Within r²SCAN+rVV10, the (0001) Sc2CF2 surface (R-3m) (top layer F, then Sc, from the bulk band edges) is found to have an electron affinity of 3.77 eV.
Within r²SCAN+rVV10, the (211) cubic K2TeCl6 surface (Fm-3m) (top layer KCl (out of K2TeCl2), then a half-occupied layer of Cl and K2TeCl2, from the bulk band edges) is found to have an electron affinity of 3.69 eV.
Within r²SCAN+rVV10, the (210) MgCd3Te4 surface (P-43m) (top layer Cd (out of MgCd), then a half-occupied layer of Te, a half-occupied layer of Cd and 2 Te, from the bulk band edges) is found to have an electron affinity of 3.85 eV.
Within HSE06, the (001) Sr3Hf2O7 surface (Ccce) (top layer 2 O, then Sr3Hf2O3, from the bulk band edges) is found to have an electron affinity of 1.03 eV.
Within r²SCAN, the (311) Nd2HgO4 surface (C2/m) (top layer 0.5 O (out of NdO), then a half-occupied layer of Hg, O, NdO0.5 (out of NdO) and NdO, from the bulk band edges) (remark: 4f levels left out) is found to have an electron affinity of 3.00 eV.
Within HSE06, the (110) AgMg2GaSe4 surface (I-42m) (top layer Se, then 2 Mg, from the bulk band edges) is found to have an electron affinity of 3.94 eV.
the (001) Sc2V2O7 surface (P-1) (top layer ScO, then O, from the bulk band edges) was studied in HSE06, where its electron affinity equals 3.65 eV.
Within HSE06, the (210) In3AlP4 surface (P-43m) (top layer P, then 2 In, from the bulk band edges) is found to have an electron affinity of 3.17 eV.
Within r²SCAN+rVV10, the (101) surface of Sr5Sb3F (I4/mcm) (ending in half a plane of Sr over Sb, from the bulk band edges) is found to have an electron affinity of 1.28 eV.
the (110) Sc3MoO7 surface (C222_1) (top layer O, then 2 O and 2 Sc, from the bulk band edges) was studied in r²SCAN+U, where its electron affinity equals 4.61 eV.
Within HSE06, the (101) Be2SnSiAs4 surface (I-4) (top layer As, then Be and As, from the bulk band edges) is found to have an electron affinity of 3.81 eV.
the (100) In3SbS6 surface (P2_1/m) (top layer In, then 2 S, from the bulk band edges) was studied in HSE06, where its electron affinity equals 5.02 eV.
Within HSE06, the (110) half-Heusler ScPdSb surface (F-43m) (top layer ScPdSb, then ScPdSb, from the bulk band edges) is found to have an electron affinity of 3.47 eV.
Within r²SCAN, the (001) MgCuP surface (Pnma) (top layer Mg, then P, from the bulk band edges) is found to have an electron affinity of 3.08 eV.
the (100) Sr2Mn2O5 surface (Pbam) (top layer O (out of SrO), then Mn, Sr (out of SrO) and O, from the bulk band edges) was studied in HSE06, where its electron affinity equals 1.69 eV.
The (010) surface of In4Se3 (Pnnm) (ending in InSe over In and Se, from the bulk band edges) was studied in r²SCAN+rVV10, where its electron affinity equals 4.37 eV.
Within r²SCAN, the (10-10) KAuF6 surface (R-3m) (top layer F, then 2 F and KAu, from the bulk band edges) is found to have an electron affinity of 6.88 eV.
the (010) triclinic Ag2Mo2O7 surface (top layer 2 O, then O, from the bulk band edges) was studied in r²SCAN, where its electron affinity equals 4.09 eV.
the (111) LaCu2O4 surface (C2/c) (top layer O, then LaO, from the bulk band edges) was studied in r²SCAN, where its electron affinity equals 4.36 eV.
Within HSE06, the (100) KVO3 surface (Pbcm) (top layer K, then O, from the bulk band edges) is found to have an electron affinity of 1.48 eV.
the (110) La3AlO6 surface (Cmc2_1) (top layer O, then La and O, from the bulk band edges) was studied in HSE06, where its electron affinity equals -0.19 eV.
the (111) TiWO4 surface (Cmmm) (top layer 2 O, then TiW, from the bulk band edges) was studied in HSE06, where its electron affinity equals 4.34 eV.
the (100) tetragonal CsHF2 surface (top layer F, then CsH, from the bulk band edges) was studied in HSE06, where its electron affinity equals 0.33 eV.
Within HSE06, the (100) surface of KBrO4 (Pnma) (ending in O (out of 3 O) over Br, 2 O (out of 3 O), K, O, O, K and 3 O, from the bulk band edges) is found to have an electron affinity of 4.26 eV.
Within r²SCAN, the (011) RuSbAs surface (Pmn2_1) (top layer a half-occupied layer of Sb, then As, from the bulk band edges) is found to have an electron affinity of 4.94 eV.
the (110) skutterudite IrP3 surface (top layer 2 P, then Ir2P2, from the bulk band edges) was studied in HSE06, where its electron affinity equals 4.08 eV.
Within r²SCAN, the (010) Na3In2(PO4)3 surface (C2/c) (top layer a half-occupied layer of Na2O4, then Na, from the bulk band edges) is found to have an electron affinity of 2.93 eV.
Within HSE06, the (013) Ba4TeSe2S surface (Imma) (top layer a half-occupied layer of Ba, then Te2SeS, from the bulk band edges) is found to have an electron affinity of 1.72 eV.
the (100) Ba2MgTeO6 surface (Fm-3m) (top layer MgTeO4, then O, from the bulk band edges) was studied in r²SCAN, where its electron affinity equals 3.49 eV.
Within r²SCAN+U, the (0001) LaMnSbO6 surface (P312) (top layer a half-occupied layer of La, then 3 O, from the bulk band edges) is found to have an electron affinity of 1.78 eV.
Within HSE06, the (111) surface of Mg3PdO2(BO3)2 (C2/m) (ending in O over half a plane of Mg2B2, 2 O, O and MgPd, from the bulk band edges) is found to have an electron affinity of 4.88 eV.
Within HSE06, the (11-20) Al(IO3)3 surface (P6_3) (top layer a half-occupied layer of Al, then O, from the bulk band edges) is found to have an electron affinity of 3.85 eV.